DFT results

r2SCAN+rVV10 predicts that monoclinic C11H18F3NO3 (No. 11) has an energy spacing of the two uppermost valence bands of 0.02 eV.

r2SCAN+rVV10 predicts that triclinic C4H8BF4N5 (No. 2) has an energy spacing of the two uppermost valence bands of 0.01 eV.

r2SCAN+rVV10 predicts that monoclinic cesium aluminum selenide CsAlSe2 (No. 15) has an energy spacing of the two uppermost valence bands of 0.42 eV.

r2SCAN meta-GGA gives monoclinic ordered Ga0.25Al0.75N (No. 6) an energy spacing of the two uppermost valence bands of 0.00 eV.

r2SCAN+rVV10 gives rhombohedral francium platinum selenide FrPt2Se3 (No. 166) an energy spacing of the two uppermost valence bands of 0.03 eV.

r2SCAN+rVV10 gives triclinic C8H16Ag2N8Pt (No. 2) an energy spacing of the two uppermost valence bands of 1.47 eV.

r2SCAN meta-GGA predicts that tetragonal Ca2Ba2OSe2F2 (No. 139) has an energy spacing of the two uppermost valence bands of 0.00 eV.

r2SCAN meta-GGA predicts that orthorhombic Tb2GeNbN5 (No. 36) has an energy spacing of the two uppermost valence bands of 0.03 eV.